Computed values

Within HISS, the point defect Rh(Ti) (site 1 of 2) in γ-Ti3O5 (1 in 12) is found to have a N(E) within ~0.4 eV of EF of 0.136 states/eV per atom. Within hybrid DFT (HSE06), a neutral S vacancy (site 2 of 2) in a sheet of Pt3TeS4Se (36-atom cell) is found to have a vertical height h between the lowest and highest atoms of 2.729 Å, a mean outward NN displacement Δr around the defect of -0.037 Å and a largest atomic shift in the host crystal of 0.094 Å. Y3Pd2 (R-3) was studied in hybrid DFT (HSE06), where its N(E) within ~0.4 eV of EF equals 0.808 states/eV per atom. The (110) face of MgNi2Al (Fm-3m, no. 225) (4.1 Å film) was studied in DFT (LDA), where its calculated energy gap equals 0.0 eV. Hg substituting for Ga in Y2Co2Ga (C2/m) (1 in 6) was studied in DFT (r2SCAN), where its N(E) within ~0.4 eV of EF equals 0.722 states/eV per atom, its electron spin polarization in an energy window around EF equals -23.54 % and its highest spin moment of any atom equals 1.300 μB. Within r²SCAN+D3(BJ)-ATM, the (10-10) face of Mg4Pd2Ag3 (P-3m1, no. 164) (11.7 Å film) is found to have a N(E) within ~0.2 eV of EF of 0.368 states/eV per atom. A two-dimensional structure of Pb2SBr2 (Cmcm, no. 63) (2 layers) was studied in DFT (LDA), where its electron affinity (EA) equals 3.5 eV. The point defect Te(Sc)^0 (site 2 of 2) in Sc3AsTe2 (C2/c, no. 15) (36-atom cell) was studied in DFT-PBEsol, where its N(E) within ~0.4 eV of EF equals 0.475 states/eV per atom. Within DFT (r2SCAN), the point defect As(P) in LaPd5P (P4/mmm, no. 123) (1 in 4) is found to have an a-axis lattice constant of 4.106 Å, a length of lattice vector c of 7.190 Å, a ⟨dNN⟩ (dopant site, 8-fold coordination) of 2.540 Å and a relative change in mean atomic volume of 1.032 %. Within r²SCAN+rVV10, the point defect Ge(Al) in ScV2AlO6 (R3, no. 146) (1 in 4) is found to have an electron spin polarization in an energy window around EF of 100 %, a M_tot per cell of 17 μB and a highest spin moment of any atom of 1.790 μB. Within DFT (LDA), the point defect Au(Ru) in YRuP (P-62m, no. 189) (1 in 9) (remark: doubtful: it includes the strain energy of another functional's geometry) is found to have a substitutional energy of 0.8 eV. The (110) face of Sr3In4Ge2 (C2/m, no. 12) (17.2 Å film) was studied in DFT (r2SCAN), where its mean nearest-neighbour (NN) spacing equals 2.902 Å, its vertical distance between the film's topmost and bottommost nuclei equals 15.96 Å and its separation of the closest pair of atoms equals 2.604 Å. Within SevenNet-0 (machine-learned potential), the point defect Sc(Al)^0 (site 3 of 4) in ScAl2N3 (P3m1, no. 156) (48-atom cell, from the pure elements) is found to have an energy of formation of -0.3 eV. Within DFT-PBEsol, the point defect Cl(S) in BaCu3S3 (R-3, no. 148) (1 in 12) is found to have a substitutional energy of -0.7 eV. Within r²SCAN+D3(BJ)-ATM, the point defect V(Sb)^0 in Rb2CaMgSb2 (P-4m2, no. 115) (24-atom cell, from the pure elements) is found to have an energy of formation of 3.7 eV. The (10-10) face of MgYAl4 (P-3m1, no. 164) (14.3 Å film) was studied in r²SCAN+rVV10+SOC (remark: doubtful: it includes the strain energy of another functional's geometry), where its γ_surf equals 1.2 J/m². Within optB86b-vdW, the (11-20) surface of Ru3Ni (P-6m2) (5.3 Å film) is found to have a magnetic moment of 0.2 Bohr magnetons per atom. Within DFT-PBEsol, the (110) face of Ba4SbBr5 (C2/m, no. 12) (4.7 Å film) is found to have a valence band maximum below the vacuum level of 3.8 eV. The (100) face of LaBiO3 (Pnma, no. 62) (9.7 Å film) was studied in BEEF-vdW, where its valence band maximum below the vacuum level equals 5.6 eV. Within SCAN+rVV10, MgY2Te4 (C2/m) (remark: doubtful) is found to have a CBM effective mass of 0.48 m0. The (0001) face of Ta3Te4 (P63/m, no. 176) (3.6 Å film) was studied in hybrid DFT (HSE06), where its calculated energy gap equals 0.0 eV. The (110) face of CaY8 (I4/mmm, no. 139) (7.5 Å film) was studied in DFT-PBEsol, where its N(E) within ~0.2 eV of EF equals 2.501 states/eV per atom. Within DFT (r2SCAN), the (010) face of HfNb3C2N2 (Cm, no. 8) (6.1 Å film) (remark: doubtful: the cells may differ in a second way, such as a distortion that only some of them made, so their differences needn't come from the stated change) is found to have a N(E) within ~0.2 eV of EF of 0.387 states/eV per atom. Pd5Ag3 (Fmmm) was studied in PET-MAD-S 1.6 (machine-learned potential), where its V/N equals 16 Å³/atom.